| Crystal | Symmetry | Theory | Result |
|---|---|---|---|
| CaLa2SnO6 | R-3 | r2SCANh | ion-clamped dielectric constant 3.97; lowest zone-center optical phonon frequency 92 cm⁻¹; highest phonon frequency at Γ with the non-analytical term correction 663 cm⁻¹ |
| tetragonal Cl1 N1 Th1 | P4/nmm | DFT-r2SCAN | ion-clamped dielectric constant 5.45; lowest zone-center optical phonon frequency 93 cm⁻¹; highest phonon frequency at Γ with the non-analytical term correction 633 cm⁻¹; average frequency ω_avg of the polar lattice vibrations 121 cm⁻¹ |
| SmInS3 | Pmc21 | DFT-r2SCAN | ion-clamped dielectric constant 7.17 |
| orthorhombic B1 Ca1 O4 Y1 | Pnma | DFT-r2SCAN | ion-clamped dielectric constant 3.14; lowest zone-center optical phonon frequency 71 cm⁻¹; highest phonon frequency at Γ with the non-analytical term correction 1364 cm⁻¹ |